Computed values

When TiSi$_3$O$_8$ (P2/m, monoclinic) is calculated with DFT (PBEsol), the CBM effective mass is 1.09 mₑ.

When ScAsSe2Te (R3m) is calculated with r2SCAN+rVV10, the CBM effective mass is 1.01 mₑ.

We ran DFT (PBEsol) on K3TaNb2O9 (Amm2) (+1.5% biaxial strain in the (100) plane) and found that its CBM effective mass is 0.50 mₑ.

We ran r2SCAN+rVV10 on Y2Zr2O7 (Fd-3m) (-0.8% biaxial strain in the (001) plane) and found that its CBM effective mass is 0.75 mₑ.

When SnGeSi$_2$O$_8$ (P3, trigonal) (4 GPa) is calculated with DFT (PBE), the CBM effective mass is 0.52 mₑ.

We ran PW91 on ordered Ba$_{0.5}$Sr$_{0.5}$HfO$_3$ (P4/mmm) and found that its CBM effective mass is 0.47 mₑ.

We ran r2SCAN+D4 on α-Bi$_2$SeO$_5$ (Aem2, orthorhombic) (-3% biaxial strain parallel to (100)) and found that its CBM effective mass is 0.69 mₑ.

When a 2D sheet of molybdenum selenide MoSe$_2$ is calculated with DFT-LDA (remark: doubtful), the CBM effective mass is 0.54 mₑ.